DFT results

Compound & Space group & Case & observed & Functional & Index of refraction at 589 nm (excitons included) \\
\hline
rock-salt BaS & Fm-3m & +2.4% biaxial strain in the (111) plane & unstrained BaS (Fm-3m): refractive index 2.16 (at 590 nm) & G0W0+BSE & 2.242 \\